{"formula": "P-3m1 Ta2C(01-11) on F-43m ZnSe(110)", "xc": "r²SCAN+rVV10", "remark": "this method failed a lab check: work of separation", "separation work [J m⁻²]": 1.53}
{"formula": "TiSi₂(010) [Cmcm] on top of cubic LaSn₃(100)", "xc": "r²SCAN+rVV10", "separation work [J m⁻²]": 2.20, "shortest interfacial contact distance [Å]": 2.70, "ΔΦ (TiSi₂ relative to LaSn₃) [eV]": -0.828}
{"formula": "cubic NbC(100) on top of cubic KTaO₃(110)", "xc": "r²SCAN+rVV10", "remark": "this method failed a lab check: work of separation", "separation work [J m⁻²]": 0.992}
{"formula": "rhombohedral RbTbSe₂(0001) on top of hexagonal MoSe₂(0001)", "xc": "r²SCAN+rVV10", "separation work [J m⁻²]": 0.230, "shortest interfacial contact distance [Å]": 3.46, "interface dipole potential step ΔV [eV]": -2.08}